## Mg2YAsO6 (No. 146), R3-type order, 100% pairs of dissimilar atoms
mBEEF results
atomic volume: 10.9 A^3/atom

## HfO (No. 189)
GGA-PBEsol results
atomic volume: 12.2 A^3/atom

## Hf2TiCrN4 (No. 25)
GGA-PBEsol results
atomic volume: 10.3 A^3/atom

## PuTl3 (No. 221), +3% equibiaxial strain in (111)
r²SCAN results
atomic volume: 28.2 A^3/atom

## TaNiSi2 (Cmcm)
MS-B86bl results
remark: doubtful: it relaxed to a cell whose proportions differ from the given one's by over 8%
atomic volume: 13.5 A^3/atom

## antiperovskite Sr3SnO (No. 221)
GAM results
atomic volume: 29.0 A^3/atom

## Ir2PtMn (No. 47)
r²SCAN results
atomic volume: 14.3 A^3/atom

## BaSrRh2O6 (No. 156)
GGA-PBEsol results
atomic volume: 13.7 A^3/atom

## Ta2W4C3N3 (No. 156)
PET-OMat-S (machine-learned potential) results
atomic volume: 10.7 A^3/atom

## SnSi3Te8 (No. 5)
GGA-PBEsol results
atomic volume: 33.6 A^3/atom

## TaW3S7Te (No. 156)
rev-vdW-DF2 results
atomic volume: 19.1 A^3/atom

## Sr3Zn2Sn2 (No. 71), -3% equibiaxial strain in (001)
BEEF-vdW results
atomic volume: 31.1 A^3/atom